{"formula": "Ge2Sb2Se2Te3", "sg": "Cm", "xc": "SevenNet-0 (machine-learned potential)", "energy of formation [eV per atom]": -0.15}
{"formula": "MnBi2P2I2", "sg": "R-3m", "xc": "rev-vdW-DF2", "energy of formation [eV per atom]": -0.19}
{"formula": "BiAlS3", "sg": "P3m1", "xc": "PBE+D4", "energy of formation [eV per atom]": -0.73}
{"formula": "TaIrTe4", "sg": "Pmn2_1", "xc": "PET-OMAD-S+D3(BJ) (machine-learned potential)", "energy of formation [eV per atom]": -0.31}
{"formula": "Ni4AgZn5", "sg": "P4/mmm", "xc": "WC", "remark": "doubtful: it includes the strain energy of another functional's geometry", "energy of formation [eV per atom]": -0.21}
{"formula": "In2GaAlAs4", "sg": "Pm", "xc": "DFT (LDA)", "energy of formation [eV per atom]": -0.28}
{"formula": "Nb3Co3Ge2Si", "sg": "P-62m", "xc": "DFT (PBE)", "remark": "doubtful: it includes the strain energy of another functional's geometry", "energy of formation [eV per atom]": -0.43}
{"formula": "Ga3N2As", "sg": "I-4m2", "xc": "DFT (PBE)", "energy of formation [eV per atom]": -0.16}